Relaxed structures from a DFT study of the etch step (*CH2)2(*O)SiF + H(g) → (*CH2)(*O)SiHF + *CH2• (H• breaking the Si-C back bond, from the Si side; CH2 in place of two of the site's O neighbours) on α-cristobalite SiO2(101) with 4.9 single silanols per nm²

They can include metastable forms and reference structures, such as a clean host or a free molecule. Learned potentials proposed many of the starting structures, and made any amorphous part.

A slab (C2FH20O61Si32, net moment 1 μB), relaxed in r2SCAN+rVV10 with the first 40 atoms held:
116
Lattice="12.8567 0 0 -2.0524 12.6918 0 0 0 22.5" pbc="T T F"
H 7.08 2.814 6
H 3.353 5.987 6
H -0.375 9.16 6
H 8.755 12.333 6
H 1.73 0.184 6.474
H 10.859 3.357 6.474
H 7.132 6.53 6.474
H 3.405 9.703 6.474
O 5.86 1.102 7.332
O 2.133 4.275 7.332
O 11.262 7.448 7.332
O 7.535 10.621 7.332
Si 6.589 2.542 7.355
Si 2.862 5.715 7.355
Si -0.866 8.888 7.355
Si 8.264 12.061 7.355
Si 2.254 0.295 7.843
O 9.267 0.518 7.774
Si 11.383 3.467 7.843
O 5.539 3.691 7.774
Si 7.656 6.64 7.843
O 1.812 6.864 7.774
Si 3.929 9.813 7.843
O 10.941 10.037 7.774
O 0 2.816 7.898
O 9.129 5.989 7.898
O 5.402 9.162 7.898
O 1.675 12.335 7.898
Si 5.232 0.017 8.345
O 2.383 1.84 8.29
Si 1.505 3.19 8.345
O 11.512 5.013 8.29
Si 10.634 6.363 8.345
O 7.785 8.186 8.29
Si 6.907 9.536 8.345
O 4.058 11.358 8.29
O 7.806 2.577 8.414
O 4.078 5.75 8.414
O 0.351 8.923 8.414
O 9.481 12.096 8.414
Si 10.778 11.239 8.847
Si 9.1 1.713 8.862
O 10.407 2.669 8.866
Si 5.378 4.891 8.852
O 6.68 5.848 8.864
Si 1.649 8.064 8.851
O 2.953 9.019 8.866
O -0.774 12.191 8.864
O 5.243 0.63 9.84
O 1.57 3.916 9.783
O 10.668 7.011 9.821
O 6.918 10.149 9.837
O 5.204 4.303 10.35
O 1.439 7.496 10.349
O 10.561 10.671 10.343
O 8.887 1.143 10.368
O 0.325 2.146 11.168
Si 0.938 3.638 11.229
O 9.182 5.365 11.217
Si 4.54 0.433 11.283
Si 9.995 6.765 11.259
O 5.526 8.454 11.301
Si 6.272 9.89 11.29
O 1.713 11.691 11.285
O 3.457 1.642 11.504
O -0.172 4.757 11.579
O 9.002 7.986 11.607
O 5.24 11.081 11.639
O 11.058 0.805 11.832
Si 9.535 1.348 11.852
Si 5.691 4.484 11.885
Si 1.935 7.666 11.881
Si 11.09 10.85 11.86
O -0.321 10.156 12.032
O 7.173 3.875 12.118
O 3.403 7.035 12.07
O 9.6 2.94 12.185
O -1.548 12.407 12.249
Si 12.567 1.123 12.26
Si 8.722 4.283 12.338
O 5.78 6.036 12.296
O 2.056 9.227 12.3
H 6.25 1.6 12.44
O 2.089 3.744 12.362
O 11.151 6.75 12.39
Si 4.936 7.411 12.4
O 7.445 9.944 12.407
Si 1.199 10.594 12.358
C 5.782 0.624 12.617
Si 3.322 2.748 12.685
Si -0.388 5.878 12.734
O 4.665 3.643 12.82
O 0.887 6.87 12.827
Si 8.776 9.097 12.764
O 10.028 10.124 12.84
Si 5.108 12.137 12.873
C 8.701 0.392 13.197
H 5.279 0.707 13.585
H 7.408 12.401 13.591
O -0.19 1.821 13.734
O 8.938 4.938 13.816
O 1.355 11.303 13.824
O 5.014 8.031 13.892
H 8.463 1.093 14.006
H 0.697 1.811 14.122
O 2.909 2.002 14.082
H 9.848 4.922 14.144
O -0.734 5.141 14.145
H 3.157 1.076 14.185
H 5.871 8.301 14.24
O 8.482 8.385 14.193
F 4.767 11.269 14.176
H -0.394 4.247 14.264
H 8.773 7.475 14.313
H 1.762 10.765 14.514
H 2.942 9.315 15.095
